N12 run on FeHf5Sb2 in C2/c, monoclinic, Zn replacing Fe (Zn_Fe), 1 in 4 finished: ΔE_sub = 0.18 eV
PBEsol run on bismuth indate in R3c, rhombohedral, (11-20) surface plane, 11.7 Å film finished: γ_surf = 1.00 J m⁻²
r2SCAN run on CoCuSn6 in R-3, rhombohedral, (10-10) surface plane, 8.8 Å film finished: DOS near E_F (about ±0.2 eV) = 0.480 states/eV per atom
HSE12s run on Au2BiMg in P4/mmm, tetragonal, (110) surface plane, 4.8 Å film finished: work function = 3.85 eV